La-substituted polar orthorhombic HfO₂ with La on 6.25% of cation sites and 1.56% of the O sites vacant to compensate it, in-plane cell vectors of the polar phase's (001) plane scaled by +3% biaxial strain, own orientation of lowest energy, one special quasi-random Hf₃₀La₂O₆₃ cell; r2SCAN+rVV10; effective coordination number of La 6.5; average bond distance of La to its bonded neighbors 2.408 Å; effective coordination number of Hf 6.3; average bond distance of Hf to its bonded neighbors 2.132 Å; effective coordination number of O 3.2; average bond distance of O to its bonded neighbors 2.139 Å